DFT results

Calculations on Li2BiNbO6 (R3) (+2% biaxial strain in the (10-10) plane, other dimensions held) with PBE yield a strain energy per atom of 6.527 meV per atom and a mean in-plane stress (negative in compression) of 4.813 GPa.